Simulation summary

- PbWS2Se2 (space group P-3m1): SCAN average DOS within approximately ±0.2 eV of the Fermi level 0.362 states/eV per atom
- tetragonal Cs2RbRuF6 (space group I4/m): optB88-vdW average DOS within approximately ±0.2 eV of the Fermi level 0.820 states/eV per atom, spin polarization near the Fermi level -99.98 %, maximum local spin moment 0.798 μB